r2SCAN+rVV10 with HSE06 band edges gives a Cr_Zn center in ordered Hg₀.₅Zn₀.₅Se [Pna2₁] (at the chemical potential limit most favorable to the defect) an E_f(q = +2, E_F = E_VBM) of 0.23 eV, an E_f(q = +1, E_F = E_VBM) of 0.45 eV, an E_f(q = 0, E_F = E_VBM) of 1.25 eV and an E_f(q = -1, E_F = E_VBM) of 2.82 eV.
HSE06 gives the (101) surface of BaZnAsF [P4/nmm] (ending in Ba over ZnF, from the bulk band edges) a conduction band minimum below the vacuum level of 1.61 eV.
r2SCAN gives a (0001)-oriented surface of ZrCuGa [P6₃/mmc] (Zr termination above CuGa) a work function of 2.81 eV.
r2SCAN with HSE06 band edges gives a N_O center in SrHfSi₃O₉ [P6̄c2] (Wyckoff site 6k, x = 0.42, y = 0.29, z = 0.25) (remark: further charges may be stable) an E(0/−) - E_VBM of 2.69 eV and an E_CBM - E(0/−) of 3.86 eV.
r2SCAN+rVV10 with HSE06 band edges gives a V_Cu center in Tl₃Cu₃Ta₂S₈ [C2] (4c site (0.13, 0.25, 0.68), most favorable growth conditions for this defect) a formation energy with the Fermi level at midgap of 0.08 eV.
r2SCAN gives the (010) surface of SrSi6N8 [Imm2] (ending in 2 N over N) a surface formation energy of 2.42 J/m^2.
HSE06 gives C10H18CaCl2N2O4 [P21/c] a theoretical band gap energy E_g of the free-standing monolayer of 6.04 eV.
r2SCAN+U gives the (101) surface of RbBaMnO4 [Pnma] (ending in 2 O over Rb) a surface formation energy of 0.49 J/m^2.